First-principles data

With DFT (r2SCAN), we obtain for an additional atom of sodium in dinickel silicide (space group Pnma, no. 62) (kick-out configuration on an Ni site) a Bader charge on Na of 0.76 e, a local magnetic moment on Na of 0 μB, a defect relaxation volume of 26.3 Å³, a nearest Na–Si separation of 2.55 Å and a nearest Na–Ni separation of 2.63 Å. Calculations on an Na atom occupying an Hf site in amorphous Hf41Si11N48 (site-averaged) with DFT (r2SCAN) (remark: a learned potential made the glass) yield a Bader charge on the Na atom of 0.83 e, a Bader atomic volume of Na of 7.5 Å³, a magnetic moment of Na of 0 μB and a nearest-neighbour distance from Na of 2.29 Å. Calculations on vacancy-mediated sodium diffusion in niobium nitride (space group P-6m2, no. 187) (substituting for Nb, as a complex with a vacant Nb site) with DFT (r2SCAN) (remark: a structure wasn't relaxed in its final electronic state) yield a Bader charge of Na in the lowest-energy configuration of 0.81 e, a magnetic moment of Na in the lowest-energy state of 0 μB, a defect-induced volume change upon relaxation, lowest-energy state of -4.4 Å³, a d_min(Na-N) in the lowest-energy configuration of 2.26 Å and a d_min(Na-Nb) in the lowest-energy configuration of 2.82 Å. With DFT (r2SCAN), we obtain for an Na atom inserted into amorphous Sc2O3 (total charge +1, sample mean over the set of cells) (remark: a learned potential made the glass) a Q_Bader(Na) at the saddle point of the migration path of 0.83 e, a total spin moment at the transition state (TS) of the hop of 0.0 μB, a Na nearest-neighbor distance at the top of the migration barrier of 2.06 Å and a transition-state strain energy of the glass matrix for migration of 1.88 eV. With DFT (r2SCAN), we obtain for interstitial sodium diffusion in hafnium carbide (space group Fm-3m, no. 225) a Bader charge of Na in the lowest-energy configuration of 0.69 e, a magnetic moment of Na in the lowest-energy state of 0 μB, a defect-induced volume change upon relaxation, lowest-energy state of 16.6 Å³, a d_min(Na-C) in the lowest-energy configuration of 2.13 Å and a d_min(Na-Hf) in the lowest-energy configuration of 2.28 Å.